Calculated properties

AlMe3 adsorbed on hydroxylated β-Ga2O3(010), with 5.8 terminal OH and 5.8 bridging OH per nm² (coverage 0.73 per nm², intact) was studied in r2SCAN+rVV10 (remark: not checked against measurements; at best metastable, as a reacted form is lower in r2SCAN+rVV10), where its adsorption energy with respect to half a free trimethylaluminum dimer equals -1.01 eV.
Within RPBE-D3//r2SCAN+rVV10, AlCl₃ adsorbed on amorphous SiO₂ with 4.1 F per nm² (0.69 intact molecules per nm²) (remark: not checked against measurements; one small patch, and a learned potential made the glass; the surface is metastable, as it has a lower form) is found to have an adsorption energy referenced to half a gas-phase Al₂Cl₆ molecule of -0.07 eV.
Within BEEF-vdW on rescaled rev-vdW-DF2 geometries, N/Cu(111) (most favorable site, 2.0 N atoms nm⁻²) (remark: the same calculation in rev-vdW-DF2 missed its lab check on pure metals) is found to have an adsorption energy for NH₃(g) + * → N* + 3/2 H₂(g) (negative if exothermic) of 2.39 eV.
BH3 adsorbed on TiN(111), with a full layer of NH in the places of the next N (coverage 1.08 per nm², intact) was studied in vdW-DF2 (remark: not checked against measurements; an idealized termination; a bond of the surface opens), where its adsorption energy referenced to half a gas-phase B₂H₆ molecule equals 0.02 eV.
Within HSE06-D3//r2SCAN+rVV10, AlMe3 adsorbed on GaN(10-10), with one F on each top Ga and one H on each top N (1.01 intact molecules per nm²) (remark: not checked against measurements; at best metastable, as a reacted form is lower in r2SCAN+rVV10) is found to have an adsorption energy with respect to half a free trimethylaluminum dimer of -0.61 eV.
H-capped diamond(111) (one H on every first-layer C) with adsorbed AlCl₃ (1.14 intact molecules per nm²) was studied in rev-vdW-DF2//r2SCAN+rVV10 (remark: not checked against measurements), where its adsorption energy referenced to half a gas-phase Al₂Cl₆ molecule equals 0.22 eV.
AlMe3 adsorbate on Si(100)-(2×1) with every dimer atom carrying one F (0.85 intact molecules per nm²) was studied in RPBE-D3//r2SCAN+rVV10 (remark: not checked against measurements; at best metastable, as a reacted form is lower in r2SCAN+rVV10), where its adsorption energy with respect to half a free trimethylaluminum dimer equals 0.13 eV.
Within r2SCAN+rVV10, BH₃ on clean Ge(100)-p(2×2) with buckled dimers (0.78 intact molecules per nm²) (remark: this method missed its lab check) is found to have an adsorption energy referenced to half a gas-phase B₂H₆ molecule of -0.41 eV.
Within RPBE//r2SCAN+rVV10, the reaction GaCl(g) → GaCl* (adsorption of a growth species) on clean GaAs(111)B-2×2 (1.66 nm² cell) (remark: not checked against measurements; a bond of the slab itself opens) is found to have an E_ad (< 0 for a bound adsorbate) of -0.26 eV.
F/Mo(110) (most favorable site, 1.8 F atoms nm⁻²) was studied in BEEF-vdW on rescaled rev-vdW-DF2 geometries (remark: the same calculation in rev-vdW-DF2 missed its lab check on pure metals), where its adsorption energy (F taken from gaseous HF minus ½ H2, negative if exothermic) equals -1.29 eV.
atomic B on the Si-terminated C54-TiSi2(111) surface (axes a < b < c, 1.5 B atoms/nm², most stable site) was studied in BEEF-vdW on rescaled rev-vdW-DF2 geometries (remark: the same calculation in rev-vdW-DF2 missed its lab check on pure metals; the clean surface is partly reconstructed), where its adsorption energy for BH₃(g) + * → B* + 3/2 H₂(g) (negative if exothermic) equals -0.50 eV.
Within rev-vdW-DF2, an adatom of fluorine on the CoSi₂(111) surface terminated by silicon atoms (most favorable site, 2.0 F atoms nm⁻²) (remark: this method missed its lab check on pure metals; the thin clean slab is slightly more stable with its upper planes slid) is found to have an adsorption energy (F taken from gaseous HF minus ½ H2, negative if exothermic) of -1.16 eV.
Within BEEF-vdW on rescaled rev-vdW-DF2 geometries, atomic N on the stepped Ir(211) surface (most favorable site, 1.4 N atoms nm⁻²) (remark: the same calculation in rev-vdW-DF2 missed its lab check on pure metals) is found to have an adsorption energy for NH₃(g) + * → N* + 3/2 H₂(g) (negative if exothermic) of 0.34 eV.
Within rev-vdW-DF2 on r2SCAN+rVV10 geometries, a single Ar atom on freestanding graphene with a pore formed by removing one C₆ ring and replacing the 6 edge atoms with O (remark: r2SCAN+rVV10 missed its lab check on the few such cases measured) is found to have an adsorption energy E_ads in the physisorbed state (negative when bound) of -0.112 eV.
Within rev-vdW-DF2//r2SCAN+rVV10, AlMe2Cl adsorbed on bare monoclinic ZrO2(-111) (coverage 0.75 per nm², intact) (remark: not checked against measurements) is found to have an energy of adsorption from one-half of an isolated [(CH3)2AlCl]2 molecule of -1.81 eV.
Cl/Pd(100) (most favorable site, 1.6 Cl atoms nm⁻²) was studied in r2SCAN+rVV10 on rescaled rev-vdW-DF2 geometries (remark: the same calculation in rev-vdW-DF2 missed its lab check on pure metals), where its adsorption energy (Cl taken from gaseous HCl minus ½ H2, negative if exothermic) equals -1.44 eV.
Within rev-vdW-DF2//r2SCAN+rVV10, AlCl₃ adsorbed on amorphous Al₂O₃ with 7.2 F per nm² (0.90 intact molecules per nm²) (remark: not checked against measurements; one small patch, and a learned potential made the glass; the surface is metastable, as it has a lower form; a bond of the surface opens) is found to have an adsorption energy referenced to half a gas-phase Al₂Cl₆ molecule of -1.11 eV.
The reaction GaCl(g) → GaCl* (adsorption of a growth species) on clean AlN(000-1)-2×2 with Al adatoms (1.00 nm² cell) was studied in rev-vdW-DF2//r2SCAN+rVV10 (remark: not checked against measurements; a bond of the slab itself opens), where its E_ad (< 0 for a bound adsorbate) equals -1.17 eV.
AlMe2Cl adsorbed on fluorinated monoclinic HfO2(-111), with 18.3 F per nm² (0.76 intact molecules per nm²) was studied in HSE06-D3//r2SCAN+rVV10 (remark: not checked against measurements; the surface is metastable, as it has a lower form; a bond of the surface opens), where its energy of adsorption from one-half of an isolated [(CH3)2AlCl]2 molecule equals -0.87 eV.
Within r2SCAN+rVV10, the reaction InCl(g) → InCl* (adsorption of a growth species) on clean GaP(110) (1.25 nm² cell) (remark: not checked against measurements) is found to have an adsorption energy (negative if bound) of -1.27 eV.
Within r2SCAN+rVV10 on rescaled rev-vdW-DF2 geometries, atomic P on the Al-terminated θ-CuAl2(001) surface (most favorable site, 1.4 P atoms nm⁻²) (remark: the same calculation in rev-vdW-DF2 missed its lab check on pure metals) is found to have an adsorption energy for PH₃(g) + * → P* + 3/2 H₂(g) (negative if exothermic) of -1.50 eV.
a single He atom on pristine freestanding graphene was studied in HSE06-D3(BJ) on r2SCAN+rVV10 geometries (remark: r2SCAN+rVV10 missed its lab check on the few such cases measured), where its adsorption energy E_ads in the physisorbed state (negative when bound) equals -0.022 eV.
Within r2SCAN+rVV10, AlCl3 adsorbed on β-Si3N4(0001) with 6.0 F and 6.0 NH per nm² (coverage 0.67 per nm², intact) (remark: not checked against measurements) is found to have an adsorption energy referenced to half a gas-phase Al₂Cl₆ molecule of -0.36 eV.
The reaction As2(g) → As2* (adsorption of a growth species) on InP(110) clean surface (surface supercell of 1.47 nm²) was studied in RPBE//r2SCAN+rVV10 (remark: not checked against measurements), where its E_ad (< 0 for a bound adsorbate) equals -0.55 eV.